DFT results

With r2SCAN with HSE06 band edges, we obtain for the Co_Bi defect in Ag3BiO3 (space group No. 80) (8b position, fractional coordinates 0.1, 0.78, 0.63) (remark: further charges may be stable) an E_ZPL (hole capture, initial charge -1) of 1.38 eV, a Franck–Condon shift for hole capture at charge -1 of 0.41 eV, an avg. phonon energy (h⁺ capture at q = -1) of 51 meV, a lower bound on the Huang–Rhys factor S for hole capture in charge state -1 of 8.0, a classical energy barrier for hole capture by multiphonon emission at charge -1 of 0.58 eV and a PL peak position for radiative hole capture by the -1 charge state of 0.97 eV.
With r2SCAN+rVV10 with HSE06 band edges, we obtain for Sb vacancy in Al2SbAs (space group I-42d) (remark: further charges may be stable) a number of unpaired electrons per defect of charge +3 of 0.00, a number of unpaired electrons per defect of charge +1 of 0.00, a number of unpaired electrons per defect of charge -1 of 0.00 and a number of unpaired electrons per defect of charge -2 of 1.
Calculations on the (112) surface of La2Pd4InSn3 (space group No. 115) (PdSn termination above La2Pd2InSn) with DFT-r2SCAN yield an outward displacement of the outermost Pd atoms relative to the slab centre of -0.49 angstrom and an outward displacement of the outermost Sn atoms relative to the slab centre of 0.09 angstrom.
With DFT-HSE06, we obtain for the O_i defect in aragonite-type SrCO3 an ε(+/0) − Ev of 0.63 eV, an Ec − ε(+/0) of 5.82 eV, an ε(0/−) − Ev of 3.00 eV, an Ec − ε(0/−) of 3.44 eV, an ε(−/2−) − Ev of 3.79 eV and an Ec − ε(−/2−) of 2.65 eV.
Calculations on Ti on Li's site in Li3TlTiS4 (space group P-43m) with DD-RSH-CAM yield an ε(3+/2+) − Ev of 0.09 eV, an Ec − ε(3+/2+) of 4.51 eV, an ε(2+/+) − Ev of 1.60 eV, an Ec − ε(2+/+) of 3.00 eV, an ε(+/0) − Ev of 2.66 eV and an Ec − ε(+/0) of 1.94 eV.
With r2SCAN+rVV10 with HSE06 band edges, we obtain for the Si_Al defect in CuHg2AlSe4 (space group No. 82) an ε(+/0) − Ev of 0.87 eV and an Ec − ε(+/0) of 0.00 eV.
Calculations on the C_Sb defect in half-Heusler VRuSb (space group No. 216) (in the growth limit that most favours this defect) with r2SCAN with HSE06 band edges yield an E_form at the VBM (q = +2) of 3.35 eV and an E_form at the VBM (q = -1) of 6.01 eV.
With r2SCAN with HSE06 band edges, we obtain for the Zn_Sr defect in Sr2ZnN2 (space group No. 139) (in the growth limit that most favours this defect) a formation energy with the Fermi level at midgap of 2.39 eV.
With r2SCAN+rVV10 with HSE06 band edges, we obtain for the C_P defect in ordered In0.875Al0.125P (space group No. 216) (16e position (0.88, 0.88, 0.88), grown under conditions most conducive to this defect) a formation energy with the Fermi level at midgap of 2.18 eV.
With r2SCAN+rVV10 with HSE06 band edges, we obtain for the Sb_Sr defect in SrSb2F12 (space group No. 2) (remark: further charges may be stable) an ε(3+/+) − Ev of 1.82 eV and an Ec − ε(3+/+) of 5.42 eV.
With DFT-r2SCAN, we obtain for Sr6NbO8 (space group Fm-3m) a computed bandgap energy of 0.28 eV.
With DFT-r2SCAN, we obtain for the (103) surface of LaPd2Al2 (space group No. 129) (PdAl termination above PdAl and 2 La) a mean of the two principal surface stresses (tension positive) of 0.8 N/m.